r2SCAN+U run on V2SiO4 in Fd-3m, no. 227, temperature: 300, grain: 20 finished: relative weight of four-phonon processes in the scattering of heat-conducting phonons at 300 K (r2SCAN+U Boltzmann transport) = 8.4 %, phonon mean free path at 50% cumulative lattice thermal conductivity at 300 K (BTE, r2SCAN+U) = 93.7 nm
r2SCAN+U run on Mg4VO5 in R-3m, no. 166, temperature: 300 finished: relative weight of four-phonon processes in the scattering of heat-conducting phonons at 300 K (r2SCAN+U Boltzmann transport) = 8.4 %, phonon mean free path at 50% cumulative lattice thermal conductivity at 300 K (BTE, r2SCAN+U) = 24.9 nm, Δκ_lat/κ_lat on full isotopic enrichment of every element (r2SCAN+U, 300 K) = 9.2 %
r2SCAN+U run on CdVO3 in Cmcm, no. 63, temperature: 300 finished: relative weight of four-phonon processes in the scattering of heat-conducting phonons at 300 K (r2SCAN+U Boltzmann transport) = 26.5 %, phonon mean free path at 50% cumulative lattice thermal conductivity at 300 K (BTE, r2SCAN+U) = 16.4 nm
r2SCAN+U run on Ba7Mn4O15 in P21/c, temperature: 300 finished: relative weight of four-phonon processes in the scattering of heat-conducting phonons at 300 K (r2SCAN+U Boltzmann transport) = 6.2 %, phonon mean free path at 50% cumulative lattice thermal conductivity at 300 K (BTE, r2SCAN+U) = 44.3 nm
r2SCAN+U run on Mg2Mo3O8 in P63mc, no. 186 finished: relative weight of four-phonon processes in the scattering of heat-conducting phonons at 300 K (r2SCAN+U Boltzmann transport) = 1.6 %
r2SCAN+U run on Nd7Mn9O28 in Pm, no. 6, temperature: 300 finished: relative weight of four-phonon processes in the scattering of heat-conducting phonons at 300 K (r2SCAN+U Boltzmann transport) = 6.4 %, phonon mean free path at 50% cumulative lattice thermal conductivity at 300 K (BTE, r2SCAN+U) = 37.7 nm
r2SCAN+U run on RhWO4 in Cmmm, no. 65, temperature: 300 finished: relative weight of four-phonon processes in the scattering of heat-conducting phonons at 300 K (r2SCAN+U Boltzmann transport) = 4.7 %, phonon mean free path at 50% cumulative lattice thermal conductivity at 300 K (BTE, r2SCAN+U) = 65.1 nm, Δκ_lat/κ_lat on full isotopic enrichment of every element (r2SCAN+U, 300 K) = 1.0 %
r2SCAN+U run on delafossite CuAlO2 in R-3m, no. 166, temperature: 300 finished: relative weight of four-phonon processes in the scattering of heat-conducting phonons at 300 K (r2SCAN+U Boltzmann transport) = 10.9 %, phonon mean free path at 50% cumulative lattice thermal conductivity at 300 K (BTE, r2SCAN+U) = 68.3 nm
r2SCAN+U run on Er3Ni2Sb3O14 in C2, no. 5, temperature: 300 finished: relative weight of four-phonon processes in the scattering of heat-conducting phonons at 300 K (r2SCAN+U Boltzmann transport) = 11.5 %, phonon mean free path at 50% cumulative lattice thermal conductivity at 300 K (BTE, r2SCAN+U) = 35.7 nm
r2SCAN+U run on MgNiO2 in R-3m, no. 166, temperature: 300 finished: relative weight of four-phonon processes in the scattering of heat-conducting phonons at 300 K (r2SCAN+U Boltzmann transport) = 6.0 %, phonon mean free path at 50% cumulative lattice thermal conductivity at 300 K (BTE, r2SCAN+U) = 46.8 nm, Δκ_lat/κ_lat on full isotopic enrichment of every element (r2SCAN+U, 300 K) = 6.1 %
r2SCAN+U run on Ni2Ga2Ge2O9 in P-3c1, temperature: 300 finished: relative weight of four-phonon processes in the scattering of heat-conducting phonons at 300 K (r2SCAN+U Boltzmann transport) = 5.5 %, phonon mean free path at 50% cumulative lattice thermal conductivity at 300 K (BTE, r2SCAN+U) = 67.7 nm
r2SCAN+U run on CuPt2TiO7 in P-1, no. 2, temperature: 300 finished: relative weight of four-phonon processes in the scattering of heat-conducting phonons at 300 K (r2SCAN+U Boltzmann transport) = 4.0 %, phonon mean free path at 50% cumulative lattice thermal conductivity at 300 K (BTE, r2SCAN+U) = 71.0 nm
r2SCAN+U run on BaSrCu12O8 in P3121, temperature: 300 finished: relative weight of four-phonon processes in the scattering of heat-conducting phonons at 300 K (r2SCAN+U Boltzmann transport) = 16.8 %, phonon mean free path at 50% cumulative lattice thermal conductivity at 300 K (BTE, r2SCAN+U) = 19.5 nm
r2SCAN+U run on VF2 in P42/mnm, temperature: 300 finished: relative weight of four-phonon processes in the scattering of heat-conducting phonons at 300 K (r2SCAN+U Boltzmann transport) = 13.0 %, phonon mean free path at 50% cumulative lattice thermal conductivity at 300 K (BTE, r2SCAN+U) = 22.3 nm
r2SCAN+U run on MnScAsO6 in P312, no. 149, temperature: 300 finished: relative weight of four-phonon processes in the scattering of heat-conducting phonons at 300 K (r2SCAN+U Boltzmann transport) = 3.0 %, phonon mean free path at 50% cumulative lattice thermal conductivity at 300 K (BTE, r2SCAN+U) = 46.3 nm
r2SCAN+U+rVV10 run on VF4 in P21/c, no. 14 finished: relative weight of four-phonon processes in the scattering of heat-conducting phonons at 300 K (r2SCAN+U Boltzmann transport) = 26.5 %, phonon mean free path at 50% cumulative lattice thermal conductivity at 300 K (BTE, r2SCAN+U) = 3.3 nm